## formation of In(GeH2Cl)Cl2 from InCl3 and GeH2 via gas-phase insertion
ωB97M-V//ωB97X-D3(BJ) results
reaction enthalpy at 298 K: -178.3 kJ/mol
Gibbs energy of reaction at 100 °C and 1 bar: -124.9 kJ/mol
Gibbs energy of reaction at 200 °C and 1 bar: -109.8 kJ/mol
Gibbs energy of reaction at 300 °C and 1 bar: -94.6 kJ/mol
Gibbs energy of reaction at 400 °C and 1 bar: -79.6 kJ/mol

## gas-phase reaction of IrCl3 with CH3OH giving the oxidative-addition product IrH(CH3O)Cl3
PW6B95-D3(BJ)//ωB97X-D3(BJ) results
remark: the same calculation in ωB97M-V missed its lab check on transition metals' reaction enthalpies; strong spin-orbit coupling is left out
reaction enthalpy at 298 K: -25.7 kJ/mol

## reaction of RhCl3 with PH3 to form Rh(PH2)Cl2 and HCl in the gas phase
PBE0-D3(BJ)//ωB97X-D3(BJ) results
remark: the same calculation in ωB97M-V missed its lab check on transition metals' reaction enthalpies; a ground state's spin is unsure
reaction enthalpy at 298 K: -86.4 kJ/mol

## oxygen-transfer redox reaction RhH(CO)3(g) + N2O(g) → RhH(O)(CO)3(g) + N2(g)
CCSD(T)//ωB97X-D3(BJ) results
remark: the same calculation in ωB97M-V missed its lab check on transition metals' reaction enthalpies; a species has a lower, rearranged form
reaction enthalpy at 298 K: -35.5 kJ/mol

## reaction of W(CH3)5(NH2) with NH3 to form W(CH3)4(NH2)2 and CH4 in the gas phase
PW6B95-D3(BJ)//ωB97X-D3(BJ) results
remark: the same calculation in ωB97M-V missed its lab check on transition metals' reaction enthalpies
reaction enthalpy at 298 K: -99.8 kJ/mol

## the gas-phase protolysis Zr(CH3O)3Cl + CH3OH → Zr(CH3O)4 + HCl
r2SCAN-D4//ωB97X-D3(BJ) results
remark: the same calculation in ωB97M-V missed its lab check on transition metals' reaction enthalpies
reaction enthalpy at 298 K: 38.5 kJ/mol

## gas-phase protolysis TaH3Cp2 + HI → TaH2Cp2I + H2
ωB97M-V//ωB97X-D3(BJ) results
remark: this method missed its lab check on transition metals' reaction enthalpies
reaction enthalpy at 298 K: -94.2 kJ/mol
Gibbs energy of reaction at 100 °C and 1 bar: -81.5 kJ/mol
Gibbs energy of reaction at 200 °C and 1 bar: -77.9 kJ/mol
Gibbs energy of reaction at 300 °C and 1 bar: -74.5 kJ/mol
Gibbs energy of reaction at 400 °C and 1 bar: -71.1 kJ/mol

## the gas-phase silylation Ir(acac)(cod) + SiH2Cl2 → Ir(SiHCl2)(cod) + Hacac, Hacac: acetylacetone (enol), acac: acetylacetonate, cod: 1,5-cyclooctadiene
PBE0-D3(BJ)//ωB97X-D3(BJ) results
remark: not checked against measurements; an atom bridges the metal and another atom in the product
reaction enthalpy at 298 K: 88.2 kJ/mol

## ligand redistribution TaHI4(g) + AlH3(g) → TaH2I3(g) + AlH2I(g)
r2SCAN-D4//ωB97X-D3(BJ) results
remark: not checked against measurements
reaction enthalpy at 298 K: -19.1 kJ/mol

## the gas-phase ligand exchange In(CH3)3 + SiCl(CH3)3 → In(CH3)2Cl + Si(CH3)4
PBE0-D3(BJ)//ωB97X-D3(BJ) results
remark: not checked against measurements
reaction enthalpy at 298 K: -51.5 kJ/mol

## reaction of SiBr4 with CH3C(O)OH to form SiBr3OC(CH3)(O) and HBr in the gas phase
PBE0-D3(BJ)//ωB97X-D3(BJ) results
reaction enthalpy at 298 K: 3.1 kJ/mol

## reaction of RuH(O)F3 with H2 to form RuH2(O)F2 and HF in the gas phase
CCSD(T)//ωB97X-D3(BJ) results
remark: the same calculation in ωB97M-V missed its lab check on transition metals' reaction enthalpies; a species has a lower, rearranged form
reaction enthalpy at 298 K: -55.1 kJ/mol

## the gas-phase oxidative addition Ru(C2H5)Cp(CO) + PH3 → RuH(C2H5)(PH2)Cp(CO)
PW6B95-D3(BJ)//ωB97X-D3(BJ) results
remark: the same calculation in ωB97M-V missed its lab check on transition metals' reaction enthalpies
reaction enthalpy at 298 K: -30.5 kJ/mol

## Rh(hfac)(CO)2 + AlH(CH3)2 → RhH(CO)2 + Al(hfac)(CH3)2 (gas phase), hfac: hexafluoroacetylacetonate
ωB97M-V//ωB97X-D3(BJ) results
remark: not checked against measurements
reaction enthalpy at 298 K: -91.7 kJ/mol
Gibbs energy of reaction at 100 °C and 1 bar: -96.8 kJ/mol
Gibbs energy of reaction at 200 °C and 1 bar: -98.6 kJ/mol
Gibbs energy of reaction at 300 °C and 1 bar: -100.5 kJ/mol
Gibbs energy of reaction at 400 °C and 1 bar: -102.5 kJ/mol

## the gas-phase ligand exchange Ni(CH2CHCH2)Cp + GeH4 → NiHCp + GeH3CH2CHCH2
r2SCAN-D4//ωB97X-D3(BJ) results
remark: not checked against measurements
reaction enthalpy at 298 K: 152.7 kJ/mol

## the gas-phase abstraction MoH2(EtCp)2 + OH → MoH(EtCp)2 + H2O
PBE0-D3(BJ)//ωB97X-D3(BJ) results
remark: the same calculation in ωB97M-V missed its lab check on transition metals' reaction enthalpies
reaction enthalpy at 298 K: -207.4 kJ/mol

## ligand redistribution SnCl2(g) + BBr3(g) → SnBrCl(g) + BBr2Cl(g)
PW6B95-D3(BJ)//ωB97X-D3(BJ) results
remark: not checked against measurements
reaction enthalpy at 298 K: -23.6 kJ/mol

## reaction of Hf(NH2)3Cl with NH3 to form Hf(NH2)4 and HCl in the gas phase
PW6B95-D3(BJ)//ωB97X-D3(BJ) results
remark: the same calculation in ωB97M-V missed its lab check on transition metals' reaction enthalpies
reaction enthalpy at 298 K: 113.2 kJ/mol

## formation of Sn(SiCl3)Cl from SnCl2 and SiCl2 via gas-phase insertion
PBE0-D3(BJ)//ωB97X-D3(BJ) results
reaction enthalpy at 298 K: -120.8 kJ/mol

## reaction of SiHCl3 with PH3 to form PH2SiHCl2 and HCl in the gas phase
PW6B95-D3(BJ)//ωB97X-D3(BJ) results
reaction enthalpy at 298 K: 70.5 kJ/mol

## the gas-phase ligand exchange CoCl2 + SiH2I2 → CoClI + SiH2ClI
PW6B95-D3(BJ)//ωB97X-D3(BJ) results
remark: not checked against measurements
reaction enthalpy at 298 K: -29.2 kJ/mol

## ligand redistribution HfH2F2(g) + SiH4(g) → HfH3F(g) + SiH3F(g)
ωB97M-V//ωB97X-D3(BJ) results
remark: not checked against measurements
reaction enthalpy at 298 K: 117.7 kJ/mol
Gibbs energy of reaction at 100 °C and 1 bar: 114.8 kJ/mol
Gibbs energy of reaction at 200 °C and 1 bar: 114.1 kJ/mol
Gibbs energy of reaction at 300 °C and 1 bar: 113.3 kJ/mol
Gibbs energy of reaction at 400 °C and 1 bar: 112.5 kJ/mol

## reaction of HfCl4 with PH3 to form Hf(PH2)Cl3 and HCl in the gas phase
r2SCAN-D4//ωB97X-D3(BJ) results
remark: the same calculation in ωB97M-V missed its lab check on transition metals' reaction enthalpies
reaction enthalpy at 298 K: 143.8 kJ/mol

## gas-phase ligand exchange between Ni(CH2CHCH2)2 and SiH3N(CH3)2 to give Ni(CH2CHCH2)(N(CH3)2) and SiH3CH2CHCH2
r2SCAN-D4//ωB97X-D3(BJ) (ωB97X-V for some structures) results
remark: not checked against measurements
reaction enthalpy at 298 K: 105.7 kJ/mol